Computed values

## tetragonal Sc-Pt-Pd-Zn compound ScPtPdZn (I-4m2, No. 119)
GGA-PBEsol results
min. optical phonon freq. at Γ (imag. as negative): 107.2 cm^-1
phonon contribution to the basal-plane electrical resistivity at room temperature: 22.37 micro-ohm cm
phonon-limited resistivity along the c axis at room temperature: 4.030 micro-ohm cm
λe-ph: 0.189
mean free path of electrons at room temperature: 15.21 nm

## tetragonal Y2FeZnC (yttrium iron zinc carbide) (P4/mmm, No. 123), ε_[110] = +2.4%, uniaxial
r²SCAN results
average volume per atom: 18 Å³ per atom

## trigonal Ta2CN (P-3m1, No. 164)
DFT-LDA results
density of states within about 0.2 eV of the Fermi energy: 0.457 states/eV per atom

## trigonal Ga2Al2P3Bi (P3m1, No. 156)
r²SCAN results
min. optical phonon freq. at Γ (imag. as negative): 39.22 cm^-1

## cubic Mg-Pd-Cu compound MgPd2Cu (Fm-3m, No. 225)
r²SCAN results
average volume per atom: 14 Å³ per atom

## Y2Mn4SnSi3 (Amm2)
GGA-PBEsol results
remark: without LO-TO splitting
ω_max(Γ): 416 cm^-1

## MgYPdSi2 (F222)
WC results
theoretical band gap: 0.0 eV

## orthorhombic TiW2TaSi4 (titanium tungsten tantalum silicide) (Pmm2, No. 25)
r²SCAN results
average volume per atom: 15 Å³ per atom

## hexagonal Sc2GeSe (P63/mmc, No. 194)
r²SCAN results
density of states within about 0.2 eV of the Fermi energy: 0.173 states/eV per atom

## Sc6WO12 (R-3), +3.6% shear strain between [1-100] and [0001]
SevenNet-0 (machine-learned potential) results
remark: without LO-TO splitting
ω_max(Γ): 781 cm^-1

## 2H-niobium(IV) sulfide
HSE06+D3(BJ) results
average volume per atom: 18 Å³ per atom

## hexagonal CsScS2 (cesium scandium sulfide) (P63/mmc, No. 194), -4.5% uniaxial deformation along [1-100], cell otherwise fixed
r²SCAN results
min. optical phonon freq. at Γ (imag. as negative): 50.25 cm^-1

## monoclinic ordered In2.5Ga0.5Te2 (C2/m, No. 12)
r²SCAN results
ΔEf: -0.3 eV/atom

## monoclinic BeZnPbTe3 (beryllium zinc lead telluride) (Cc, No. 9)
r²SCAN results
conduction-band effective mass: 0.37 mₑ

## B2 NiMn (Pm-3m), +1.6% uniaxial strain along [110]
r²SCAN results
density of states within about 0.2 eV of the Fermi energy: 0.522 states/eV per atom
average band velocity magnitude at EF: 4.222 10⁵ m/s
spin polarisation in the vicinity of the Fermi level: -38.31 %
highest spin magnetic moment among all atomic sites: 3.882 Bohr magnetons
E_strained − E_unstrained: 2.216 meV per atom
stress along the uniaxial loading direction (positive for tension): 3.604 GPa

## orthorhombic Nb-V-Au compound Nb2VAu (Ama2, No. 40)
GGA-PBEsol results
magnetic moment per atom: 0.3 Bohr magnetons per atom

## galena (lead monosulfide) (Fm-3m, No. 225), under +1.5% shear between [110] and [001]
HSE results
theoretical band gap: 0.7 eV
lab value: unstrained PbS (Fm-3m): band gap 0.41 eV (direct)

## zinc blende magnesium selenide (F-43m, No. 216), under biaxial strain of +1.2% in the (001) plane
HSE results
theoretical smallest direct gap: 3.559 eV
lab value: unstrained MgSe (zincblende, F-43m): band gap 4.0 eV

## W2RuPt (Cmmm)
SOGGA11 results
ΔEf: -0.1 eV/atom

## tetragonal HfZrCN (I41md, No. 109)
optB88-vdW results
ΔEf: -1.6 eV/atom

## La2Cr4SiGe3C2 (I4mm)
r²SCAN results
density of states within about 0.4 eV of the Fermi energy: 0.486 states/eV per atom
spin polarisation in the vicinity of the Fermi level: 14.37 %
highest spin magnetic moment among all atomic sites: 1.853 Bohr magnetons

## Mg2CdZn2O5 (I-4m2)
MACE-MPA-0 (machine-learned potential) results
ΔEf: -1.9 eV/atom

## AlPtS2 (R-3m)
PET-OMAD-S (machine-learned potential) results
shear modulus (VRH average): 21.29 GPa
Hill-averaged Young's modulus: 59.39 GPa
elastic stiffness coefficient c11: 94.37 GPa
elastic stiffness coefficient c12: 61.57 GPa
elastic stiffness coefficient c13: 66.59 GPa
elastic stiffness coefficient c33: 420.6 GPa

## LaPd3Au2 (P6/mmm)
GGA-PBEsol results
ΔEf: -0.6 eV/atom